chlorine abstraction from adsorbed Al(N(CH3)2)2Cl by the aluminum/cobalt-terminated (110) face of CoAl to leave Al(N(CH3)2)2 and Cl on the surface by harmonic transition-state theory on RPBE//rev-vdW-DF2 (remark: the barrier may be far too high, as the path may not begin at the reactant's lowest pose) -> log10 of the forward rate constant in s⁻¹ at 200 °C 11.0, log10 of the forward rate constant in s⁻¹ at 300 °C 11.5, log10 of the forward rate constant in s⁻¹ at 400 °C 11.9, log10 of the site-normalized backward rate constant in s⁻¹ at unit coverages, 300 °C 11.5, log10 of the probability of reaction per surface impingement from the gas at 300 °C -0.3
isolated Pd atom on substrate-free 1H-MoS2 single layer with a through-thickness S divacancy, one S atom missing from each face at the same lateral site, at the site where it adsorbs by r2SCAN+rVV10 -> Pd Bader charge -0.11 e, Pd magnetic moment (Hirshfeld) 0.00 μ_B, net spin moment 0 μ_B, shortest palladium–molybdenum distance 2.65 angstrom
amorphous HfO2 with 6.7 OH/nm², reaction OH* + benzotriazole → C6H4N3* + H2O, simulation cell cross-section 1.19 nm² by r2SCAN+rVV10 (remark: one patch of a glass that a learned potential made; other bonds change too) -> d_TS(H–O) of the bond formed in the reaction 1.14 angstrom, d_TS(Hf–N) of the bond formed in the reaction 2.43 angstrom, d_TS(N–H) of the bond cleaved in the reaction 1.37 angstrom, lower bound on the imaginary frequency along the reaction coordinate at the transition state 254 cm⁻¹
gas-phase reaction BiH2(NEtMe) → BiH2(NHMe) + C2H4 by CCSD(T)//PBE0-D3(BJ) (remark: not checked against measurements) -> ΔH(298 K) of reaction 78.1 kJ mol⁻¹
Sr-doped m-HfO2 (P21/c), 3.12 cat% Sr, with 1.56% compensating O vacancies, polar-phase (001) in-plane lattice, ε_∥ = 0%, this phase in its lowest-energy epitaxial orientation, single quasirandom Hf31SrO63 supercell by GGA-PBEsol (remark: not checked against measurements) -> average clamped static dielectric constant 18.3, zero-frequency out-of-plane permittivity, strain-clamped, with the long axis along the film normal and an in-plane twofold axis 15.6, mean high-frequency relative permittivity 4.92, smallest eigenvalue of the static ε_r tensor at zero strain change 15.2, intermediate principal low-frequency dielectric constant at constant strain, ionic plus electronic 19.7, maximum principal static dielectric constant, strain-clamped 20.1
gas-phase reaction MoF6 + SiH3NHSiH3 → Mo(N(SiH3)2)F5 + HF, second reactant: a molecular model of an imide bridge; surface modeled: silicon nitride by CCSD(T)//ωB97X-D3(BJ) (remark: not checked against measurements; its basis overbinds saddles with such heavy atoms, so the barrier is probably too low) -> Δ‡H at 298 K (singlet PES, referenced to separated reactants) 73.3 kJ mol⁻¹
tetragonal rutile SnO2, Al-for-Sn substitution, charge 0, spin 1/2, about C2v symmetry, nucleus: Sn with 6 O at 2.07 to 2.10 Å, 3.67 Å from the atom with the most spin, mean of 2 alike by PBEsol on HSE06 geometries (remark: the isotropic part lacks core polarization) -> isotropic ¹¹⁹Sn hyperfine coupling constant A_iso 43.6 MHz, anisotropic part (A∥ − a)/2 of the ¹¹⁹Sn hyperfine interaction -0.30 MHz
gaseous Rh(OAc)3, name: tris(acetato)rhodium by binary-encounter-Bethe (BEB) theory on Hartree-Fock orbitals with an ωB97M-V threshold (remark: not checked against measurements; its ionization threshold is unsure; Hartree-Fock's electronic state may differ from DFT's) -> Maxwellian electron-impact ionization rate coefficient at T_e = 2 eV 2.3e-16 m³/s, Maxwellian electron-impact ionization rate coefficient at T_e = 3 eV 2.3e-15 m³/s, Maxwellian electron-impact ionization rate coefficient at T_e = 5 eV 1.9e-14 m³/s, Maxwellian electron-impact ionization rate coefficient at T_e = 10 eV 1.3e-13 m³/s
InGaZnO4 (space group R3m) doped with 1.4×10²¹ cm⁻³ Ti on 11.1% of the Ga sites, Ga and Zn on separate crystal planes, periodically arranged neutral dopants, cell fixed to the undoped r2SCAN one, spin-orbit interaction omitted by HSE06 on r2SCAN geometries (remark: this method missed its lab check) -> c-axis electron conductivity mass of the pristine host under equivalent rigid-band n-type doping 0.534 mₑ, free-carrier optical mass for light polarized perpendicular to c (rigid-band host, equal electron concentration) 0.424 mₑ
amorphous InZnO_x (In/Zn = 1/5), O atom (bonded to 4 Zn; to 5 Zn without the defect; 2.62 Å from the defect) at an O vacancy holding one H (charge +1; as H on metal; the missing O was bonded to 4 Zn; nearest metals Zn at 2.0 Å, Zn at 2.1 Å, Zn at 2.2 Å, Zn at 2.6 Å and Zn at 3.6 Å) by r²SCAN (remark: such values missed their lab check; a learned potential made the glass; includes a lasting rearrangement of the glass) -> nuclear quadrupole coupling constant C_Q of ¹⁷O 3.20 MHz, EFG asymmetry parameter η 0.55
gaseous 2,2,2-trifluoroethanol (CF3CH2OH), C atom (bonded to 3 F and C), free gas-phase molecule by r2SCAN+rVV10 -> shortest C-F bond distance 1.34 angstrom, longest C–F bond 1.35 angstrom, C–C bond length 1.51 angstrom
ZrSi2 (Cmcm), single Zr self-diffusion hop by the vacancy mechanism, hop length 3.67 Å, hop vector (0, 0, -1) in units of the lattice vectors a, b, c by r²SCAN (remark: not checked against measurements) -> forward hop barrier 5.24 eV
F/AlN(0001) at θ = 0.75 F per surface Al, surface F atom (bonded to Al; level with the surface's top heavy atom; one of 3 alike) by r2SCAN+rVV10 (remark: the slab has an unscreened polarization field) -> internuclear distance of the fluorine-aluminum bond 1.67 angstrom
Ti-doped antipolar orthorhombic Pbca HfO2 with 6.25% of the cation sites occupied by Ti, polar-phase (001) in-plane lattice, ε_∥ = +3%, this phase in its lowest-energy epitaxial orientation, single quasirandom Hf30Ti2O64 supercell by r2SCAN+rVV10 -> mean Bader charge on Ti atoms 2.35 e, mean Bader charge on Hf atoms 2.73 e, mean Bader charge on O atoms -1.35 e
heavily B-doped 4H-SiC (P6_3mc) with 2.08% substitution on the Si sublattice (1.0×10²¹ cm⁻³), periodically repeated neutral dopants, h site coordinated by 4 C, r2SCAN lattice constants of the pristine host, site symmetry 3m, no SOC by HSE06 on r2SCAN geometries (remark: this method missed its lab check; another form is close in energy, and other methods may prefer it) -> m*_opt (holes) 0.985 mₑ, ħω_p 1.19 eV
SiHCl2(ads) → SiCl2(ads) + H(ads) on CoSi2(110) with mixed Co/Si termination by rev-vdW-DF2 (remark: not checked against measurements) -> reaction energy for separately adsorbed reactants and products 0.01 eV